Calculated properties

formula	symmetry	method	remark	theoretical G0W0+BSE optical gap [eV]
NaMgSb	#129	G0W0 with the Wannier-Mott model (from r2SCAN)	estimated for the indirect exciton, with the direct one at 2.19 eV, and with the binding by the Wannier-Mott model	2.09